Computed values

formula, symmetry, system, functional, remark, smallest-magnitude principal value of the ²⁹Si hyperfine tensor [MHz], intermediate-magnitude principal value of the ²⁹Si hyperfine tensor [MHz], silicon-29 hyperfine interaction along the principal axis of strongest coupling [MHz]
4H-silicon carbide, -, "H–vacancy defect pair (H_i–V_C), 4H polytype, charge 0, spin 1/2, on the quasi-cubic site of C, about Cs symmetry, nucleus: Si with 1 H at 1.75 Å and 3 C at 1.87 to 1.90 Å, with the most spin", DFT-HSE06, the isotropic part lacks core polarization, -322, -324, -458
Si (silicon), -, "In–vacancy pair (V_Si–In_Si), charge -2, spin 1/2, about C2h symmetry, nucleus: Si with 4 Si at 2.35 to 2.37 Å, 2.35 Å from the atom with the most spin, mean of 4 alike", DFT-HSE06, the isotropic part lacks core polarization, 2.66, 3.07, -3.74
beta-Si3N4, P63/m, "Sb on N's site, charge +1, spin 1/2, on the N site with 3 Si at a mean 1.74 Å, about Cs symmetry, nucleus: Si with 3 N at 1.72 to 1.77 Å and 1 Sb at 2.41 Å, 2.41 Å from the atom with the most spin, mean of 2 alike", DFT-HSE06, this charge is never the stable one; the isotropic part lacks core polarization, 4.81, 9.47, 10.6